Computed values

transition-state theory on r²SCAN+rVV10 gives tricarbonyl(trimethylenemethane)ruthenium adsorbed on a full inhibitor layer of (dimethylamino)trimethylsilane (bound by SiMe3(NMe2) → SiMe3(NMe2)*; 0.9 per nm²) on a-Al2O3 with 7.2 F/nm² (A = 1.11 nm², P = 10 Pa) (remark: not checked against measurements; one patch of a glass that a learned potential made; the slab has a lower form; with estimated vibrations) a log10 of the equilibrium fractional coverage by the intact molecule at 250 °C, ignoring reactions of -5.8.

transition-state theory on optB88-vdW//r²SCAN+rVV10 gives H2O adsorbed on a full inhibitor layer of methanethiol (bound by MeSH → CH3S* + ½ H2; 8.1 per nm²) on W(110) (clean surface) (A = 1.48 nm², P = 10 Pa) (remark: r2SCAN+rVV10 missed its lab check on layers' densities and losses) a log10 of the equilibrium fractional coverage by the intact molecule at 250 °C, ignoring reactions of -8.7.

transition-state theory on rev-vdW-DF2//r²SCAN+rVV10 predicts that H2 adsorbed on amorphous WO3 with 4.1 OH per nm² (a model of tungsten's native oxide), carrying the product of O-H* + Ru(EtCp)(dmpd) → O-Ru(EtCp)* + Hdmpd (A = 1.46 nm², P = 10 Pa) (remark: not checked against measurements; one patch of a glass that a learned potential made; the precursor's own reaction is doubtful) has a log10 of the equilibrium fractional coverage by the intact molecule at 250 °C, ignoring reactions of -7.6.

transition-state theory on optB88-vdW//r²SCAN+rVV10 predicts that HfCl4 adsorbed on a full inhibitor layer of (dimethylamino)trimethylsilane (bound by SiMe3(NMe2) → SiC5H14N* + ½ H2; 2.0 per nm²) on Rh(111) (clean surface) (A = 0.99 nm², P = 10 Pa) (remark: not checked against measurements; it binds more strongly between the inhibitors; its electronic state is in doubt; r2SCAN+rVV10's magnetism here may be an artefact; with estimated vibrations) has a log10 of the equilibrium fractional coverage by the intact molecule at 250 °C, ignoring reactions of -5.2.

transition-state theory on optB88-vdW//r²SCAN+rVV10 predicts that H2 adsorbed on amorphous HfO2 with 6.7 OH/nm² after Ru(chd)(CO)3 → Ru(chd)(CO)2* + CO (A = 1.19 nm², P = 10 Pa) (remark: not checked against measurements; one patch of a glass that a learned potential made) has a log10 of the equilibrium fractional coverage by the intact molecule at 250 °C, ignoring reactions of -7.6.

transition-state theory on rev-vdW-DF2//r²SCAN+rVV10 gives bis(ethylcyclopentadienyl)ruthenium adsorbed on a full inhibitor layer of aniline (bound by aniline + OH* → C6H6N* + H2O; 3.8 per nm²), less one molecule per cell, on disordered RuO2 layer on Ru(0001), with 3.8 OH per nm² (a model of ruthenium's native oxide) (A = 1.57 nm², P = 10 Pa) (remark: not checked against measurements; its electronic state is in doubt; one patch of a glass that a learned potential made; with estimated vibrations) a log10 of the equilibrium fractional coverage by the intact molecule at 250 °C, ignoring reactions of -4.4.

transition-state theory on rev-vdW-DF2//r²SCAN+rVV10 gives dicobalt hexacarbonyl tert-butylacetylene adsorbed on a full inhibitor layer of butanethiol (bound by BuSH → C4H9S* + ½ H2; 5.7 per nm²), less one molecule per cell, on Ru(0001) (clean surface) (A = 1.57 nm², P = 10 Pa) (remark: not checked against measurements; with estimated vibrations) a log10 of the equilibrium fractional coverage by the intact molecule at 250 °C, ignoring reactions of -9.5.

transition-state theory on optB88-vdW//r²SCAN+rVV10 predicts that bis(cyclopentadienyl)dimethylhafnium adsorbed on a full inhibitor layer of 3-hexyne (bound by hexyne → C6H9* + ½ H2; 2.7 per nm²), less one molecule per cell, on Cu(111) (clean surface) (A = 1.48 nm², P = 10 Pa) (remark: not checked against measurements; with estimated vibrations) has a log10 of the equilibrium fractional coverage by the intact molecule at 250 °C, ignoring reactions of -3.6.

transition-state theory on rev-vdW-DF2//r²SCAN+rVV10 predicts that H2 adsorbed on methylated amorphous SiO2 (a model of SiOCH), with 2.8 Si-CH3 and 1.4 OH per nm², carrying the product of O-H* + Mo(cht)(CO)3 → O-Mo(CO)3(cht·H)* (A = 1.45 nm², P = 10 Pa) (remark: not checked against measurements; one patch of a glass that a learned potential made; the precursor's own reaction is doubtful; the slab may have a lower form) has a log10 of the equilibrium fractional coverage by the intact molecule at 250 °C, ignoring reactions of -7.8.

transition-state theory on optB88-vdW//r²SCAN+rVV10 predicts that Mo(CO)6 adsorbed on a full inhibitor layer of 1,2,4-triazole (bound by triazole → C2H2N3* + ½ H2; 5.6 per nm²), less one molecule per cell, on bare TiN(100) (1.78 nm² cell, gas at 10 Pa) (remark: not checked against measurements; with estimated vibrations) has a log10 of the equilibrium fractional coverage by the intact molecule at 250 °C, ignoring reactions of -3.9.

transition-state theory on HSE06-D3(BJ)//r²SCAN+rVV10 gives Mo(CO)6 adsorbed on a full inhibitor layer of octylphosphonic acid (bound by OctPO3H2 + NH2* → PC8H18O3* + NH3; 4.3 per nm²) on amorphous Si3N4 with 4.3 NH2 and 4.3 NH per nm² (1.16 nm² cell, gas at 10 Pa) (remark: not checked against measurements; one patch of a glass that a learned potential made; the slab has a lower form; with estimated vibrations) a log10 of the equilibrium fractional coverage by the intact molecule at 250 °C, ignoring reactions of -8.4.

transition-state theory on r²SCAN+rVV10 predicts that MoOCl4 adsorbed on pristine (110) surface of NiAl (A = 0.92 nm², P = 10 Pa) (remark: not checked against measurements) has a log10 of the equilibrium fractional coverage by the intact molecule at 250 °C, ignoring reactions of 0.0.

transition-state theory on HSE06-D3(BJ)//r²SCAN+rVV10 predicts that H2O adsorbed on a full inhibitor layer of ethanol (bound by EtOH + OH* → C2H5O* + H2O; 4.5 per nm²) on hydroxylated monoclinic ZrO2(-111), with 4.5 bridging OH per nm² (1.33 nm² cell, gas at 10 Pa) (remark: r2SCAN+rVV10 missed its lab check on layers' densities and losses) has a log10 of the equilibrium fractional coverage by the intact molecule at 250 °C, ignoring reactions of -1.6.

transition-state theory on rev-vdW-DF2//r²SCAN+rVV10 predicts that MoO2Cl2 adsorbed on a full inhibitor layer of 1-octanethiol (bound by OctSH → C8H17S* + ½ H2; 5.9 per nm²), less one molecule per cell, on bare Mo(110) (1.54 nm² cell, gas at 10 Pa) (remark: not checked against measurements; it binds more strongly between the inhibitors; the adsorbed precursor has a lower state, perhaps behind a barrier; the reference layer relaxed to a lower form; with estimated vibrations) has a log10 of the equilibrium fractional coverage by the intact molecule at 400 °C, ignoring reactions of -8.8.

transition-state theory on optB88-vdW//r²SCAN+rVV10 predicts that MoO2Cl2 adsorbed on a full inhibitor layer of butanal (bound by butanal → C4H7O* + ½ H2; 5.4 per nm²), less one molecule per cell, on Pt(111) (clean surface) (A = 1.67 nm², P = 10 Pa) (remark: not checked against measurements; it binds more strongly between the inhibitors; rates may be too high at low temperature; the reference layer relaxed to a lower form; with estimated vibrations) has a log10 of the equilibrium fractional coverage by the intact molecule at 400 °C, ignoring reactions of -9.8.

transition-state theory on rev-vdW-DF2//r²SCAN+rVV10 predicts that bis(ethylcyclopentadienyl)ruthenium adsorbed on a full inhibitor layer of butanethiol (bound by BuSH + NH2* → C4H9S* + NH3; 3.4 per nm²), less one molecule per cell, on (2×1)-reconstructed Si(100) with each dimer capped by one NH2 and one H (NH2 groups all on the same side of the row) (A = 1.18 nm², P = 10 Pa) (remark: not checked against measurements; crowded by its periodic images; with estimated vibrations) has a log10 of the equilibrium fractional coverage by the intact molecule at 250 °C, ignoring reactions of -5.0.

transition-state theory on HSE06-D3(BJ)//r²SCAN+rVV10 gives MoO2Cl2 adsorbed on a full inhibitor layer of butanethiol (bound by BuSH + OH* → C4H9S* + H2O; 5.8 per nm²), less one molecule per cell, on hydroxylated hexagonal La2O3(0001), with 10.0 OH per nm² (1.20 nm² cell, gas at 10 Pa) (remark: not checked against measurements; the slab has a lower form; the surface has many forms, and lower ones may exist; with estimated vibrations) a log10 of the equilibrium fractional coverage by the intact molecule at 400 °C, ignoring reactions of -8.5.

transition-state theory on rev-vdW-DF2//r²SCAN+rVV10 predicts that H2 adsorbed on AlN(0001), with NH2 on three in four of the top Al atoms and NH3 on the rest, carrying the product of N-H* + Ru(acac)2(CO)2 → N-Ru(acac)(CO)2* + Hacac (1.00 nm² cell, gas at 10 Pa) (remark: not checked against measurements; the polar slab has an unscreened field; the precursor's own reaction is doubtful) has a log10 of the equilibrium fractional coverage by the intact molecule at 250 °C, ignoring reactions of -8.0.

transition-state theory on r²SCAN+rVV10 gives H2 adsorbed on amorphous TiO2 with adsorbed O-Mo(PhEt)(PhEt·H)* (OH density 4.1 per nm²) from the addition of bis(ethylbenzene)molybdenum to O-H* with no gas-phase byproduct (A = 1.46 nm², P = 10 Pa) (remark: not checked against measurements; one patch of a glass that a learned potential made; the precursor's own reaction is doubtful) a log10 of the equilibrium fractional coverage by the intact molecule at 250 °C, ignoring reactions of -7.1.

transition-state theory on optB88-vdW//r²SCAN+rVV10 gives H2 adsorbed on Cu2O(100) with 5.6 bridging OH per nm² (a model of copper's native oxide), carrying the product of Mo(cht)(CO)3 → Mo(cht)(CO)2* + CO (A = 1.43 nm², P = 10 Pa) (remark: not checked against measurements; the reference surface relaxed to a lower form) a log10 of the equilibrium fractional coverage by the intact molecule at 250 °C, ignoring reactions of -7.1.

transition-state theory on rev-vdW-DF2//r²SCAN+rVV10 predicts that MoO2Cl2 adsorbed on a full inhibitor layer of aniline (bound by aniline + OH* → C6H6N* + H2O; 3.6 per nm²), less one molecule per cell, on Co native oxide surface model: wurtzite CoO(0001), 5.7 OH/nm², all bridging (A = 1.40 nm², P = 10 Pa) (remark: not checked against measurements; this method nearly closes the oxide's gap; with estimated vibrations) has a log10 of the equilibrium fractional coverage by the intact molecule at 400 °C, ignoring reactions of -0.1.

transition-state theory on HSE06-D3(BJ)//r²SCAN+rVV10 gives (tert-butyl)phosphine adsorbed on p(2×2) asymmetric-dimer structure of clean Ge(100) (A = 1.28 nm², P = 10 Pa) (remark: not checked against measurements) a log10 of the equilibrium fractional coverage by the intact molecule at 250 °C, ignoring reactions of 0.0.

transition-state theory on rev-vdW-DF2//r²SCAN+rVV10 gives pentakis(dimethylamido)tantalum adsorbed on a full inhibitor layer of aniline (bound by aniline → C6H6N* + ½ H2; 3.9 per nm²), less one molecule per cell, on bare c-TaN(100) (distorted) (A = 1.54 nm², P = 10 Pa) (remark: not checked against measurements; its electronic state is in doubt; the ideal slab's distortion is peculiar to this cell; with estimated vibrations) a log10 of the equilibrium fractional coverage by the intact molecule at 250 °C, ignoring reactions of -8.4.